Simulation summary

Calculations on an O atom (bonded to 1 In, 1 Ga and 1 Zn; to 2 In, 1 Ga and 1 Zn without the defect; 2.36 Å from the defect) at an O vacancy (charge +2; the missing O was bonded to 2 In and 1 Zn; nearest metals In at 2.2 Å, Zn at 2.3 Å, In at 2.4 Å, Ga at 3.2 Å and In at 3.5 Å) in amorphous InGaZnO4 of low density (4.75 g/cm³) with r2SCAN (remark: such values missed their lab check; a learned potential made the glass; includes a lasting rearrangement of the glass) yield an electric quadrupole coupling constant C_Q of the O-17 nucleus of 4.96 MHz and an EFG asymmetry parameter η of 0.52.
With r²SCAN-D4//PBE0-D3(BJ), we obtain for gaseous Co(iPr-fmd)2 (iPr-fmd: N,N'-diisopropylformamidinato) an energy of the doublet relative to the quartet of 17.2 kJ/mol.
Calculations on the reaction Ru(CH2CHCH2)* → Ru(CH2CCH2)* + H* on Ru(0001) with r²SCAN+rVV10//rev-vdW-DF2 (remark: this method puts whole depositions too far uphill) yield a reaction energy at infinite separation of the adsorbed species of -0.22 eV.
With RPBE, we obtain for Ti at the [-111] Σ13 (431) symmetric tilt grain boundary in bcc Mo (area per solute atom of 1.01 nm²) (remark: only its sign in r2SCAN was checked against measurements) a Rice-Wang change in cleavage work per impurity atom (negative when embrittling), impurity at its minimum-energy site on either cleaved surface of -0.06 eV.
With r2SCAN, we obtain for diffusion of the B interstitial or interstitialcy along the Σ9 (221)[1-10] symmetric tilt grain boundary in diamond-cubic Si (charge state of the defect: 0) (remark: not checked against measurements) a diffusion barrier along [1-10] of 1.07 eV, a diffusion barrier along [11-4] of 1.29 eV, a minimum migration barrier over directions, relative to the bulk value of 0.81 eV and a migration barrier in the easiest direction minus the bulk's, plus the segregation energy of -0.22 eV.
With PBEsol ΔSCF on r²SCAN geometries, we obtain for a silicon–carbon defect pair (Si_N–C_N) in beta-Si3N4 (charge 0, on the N site with 3 Si at 1.73 Å, atom: C with 4 Si at 1.86 to 1.93 Å, part of the defect) (remark: such values missed their lab check) a ΔEB(C 1s) relative to C_Si (q = 0) of -6.31 eV.
Calculations on arsenic-doped 2H-WSe2 (P63/mmc) at a doping level of 3.2×10²⁰ atoms/cm³ (1% Se-site substitution) (bulk layered material, ordered neutral dopants, lattice constants fixed at pristine r2SCAN+rVV10 values, SOC neglected) with LAK on r²SCAN+rVV10 geometries (remark: not checked against measurements) yield an energy shift of the top of the valence band on doping, with the cores of the host atoms lined up of 0.047 eV, an unfolded weight at the valence band edge Ev of 97 %, an As character at the top of the valence band of 1.5 %, a ΔEC on doping (host-core aligned) of 0.016 eV, an unfolded weight at the conduction band edge Ec of 99 % and a proportion of the CBM wavefunction residing on As of 0.1 %.
With LAK + Boltzmann transport with a constant mean free path, we obtain for Ba [Fm-3m] (r2SCAN structure) (remark: not checked against measurements; the lattice has imaginary phonons at 295 K in one or more functionals) an orbital contribution to the transverse MR ratio (3-axis avg., B·λ = 100 T·nm) of 11 %, an orbital contribution to the transverse MR ratio (3-axis avg., B·λ = 1000 T·nm) of 280 %, a longitudinal orbital magnetoresistance Δρ/ρ at Bℓ = 100 T nm, averaged over three axes of 11 % and a longitudinal orbital magnetoresistance Δρ/ρ at Bℓ = 1000 T nm, averaged over three axes of 150 %.
Calculations on the aqueous cleavage of the Si-O bond of Si(OSi(OH)3)2F-OSi(OH)3 (a cluster model of SiO2) by HF (with 3 extra explicit water molecules and 1 M etchant, via an associative route) with B3LYP-D4/C-PCM (remark: this method missed its lab check) yield a rise in G at 25 °C evaluated between the same two points as the ωB97M-V barrier of 42.8 kJ mol⁻¹.
With LDA, we obtain for gadolinium-doped GaN, hexagonal BN-like polymorph with planarity enforced, 8.33% cation-site doping (wz (0001) in-plane lattice, ε∥ = -2%, 1 SQS, Ga44Gd4N48) (remark: not checked against measurements) a ΔE vs. wurtzite film of 593.1 meV per formula unit.
Calculations on the aqueous cleavage of the Si-O bond of Si(OH)3-OSn(OH)3 (a cluster model of a silicate of Sn) by HF with H3O⁺ (3 further explicit waters, etchant at 1 mol/L, its parts already together, associative path) with ωB97M-V/SMD//B3LYP-D4 (remark: this method missed its lab check; the change with temperature is unreliable; the metal has fewer neighbors than in many solids, so may react far more easily than its film; the metal may hold too few waters; forms with a further bridge, which can be much lower, were left out) yield a Gibbs energy of activation at 80 °C taken as the largest increase from the reactants or any preceding minimum of 45.7 kJ mol⁻¹ and a log10 of the pseudo-first-order Eyring rate constant per bond in s⁻¹ at 80 °C and 1 mol/L preassociated etchant of 6.1.
With HSE06, we obtain for a regular Si-O bond near the interface of orthorhombic Hf0.5Zr0.5O2(100) on amorphous SiO2 (0.6 Å into the amorphous SiO2 from interface 1, total charge 0, reaction: among the atoms of Si-O + H2O, a step that breaks Hf-O, Hf-O and O-H and forms Hf-O and O-H) (remark: one path at one site in one model; a more direct path may be much lower; not checked against measurements) an activation energy of the forward reaction of 1.87 eV and a reverse barrier of 0.40 eV.
With LDA, we obtain for wurtzite AlN with Y on 8.33% of the cation sites (stress-free, one quasi-random Al44Y4N48 cell, single domain) (remark: the same calculation in r2SCAN+rVV10 missed its lab check) a piezoelectric strain constant d33 of 8.7 pm/V, a piezoelectric strain constant d31 of -3.6 pm/V, a piezoelectric strain constant d15 of -3.7 pm/V and a clamped-film piezoelectric coefficient d33,f along c of 5.94 pm/V.
With HSE06 on r²SCAN geometries, we obtain for an O atom (bonded to 3 Ga; 2.43 Å from the defect) at interstitial H (charge -1; as H on metal; nearest metals Zn at 1.6 Å, Ga at 1.8 Å, Ga at 2.7 Å, Ga at 3.4 Å and Ga at 3.4 Å) in amorphous In-Ga-Zn-O (In:Ga:Zn = 1:4:1) (remark: such values missed their lab check; a learned potential made the glass; usually not the lowest form at this charge) an electric quadrupole coupling constant C_Q of the O-17 nucleus of 5.71 MHz.
With PBEsol ΔSCF on r²SCAN geometries, we obtain for an oxygen–oxygen defect pair (O_N–O_N) in AlN (charge 0, atom: O with 3 Al at 1.82 to 1.86 Å, part of the defect) (remark: such values missed their lab check) a ΔEB(O 1s) relative to O_N (q = +1) of -1.48 eV.
Calculations on one CH4 molecule in vitreous SiO2 (most favorable site in one cell, center to nearest glass atom 3.38 Å before insertion, shortest contact after insertion 2.82 Å for H–O) with PBE0-D3(BJ) on r²SCAN+rVV10 geometries (remark: not checked against measurements; a learned potential made the glass) yield a dissolution energy (referenced to the free gas, negative if favorable) of -0.34 eV.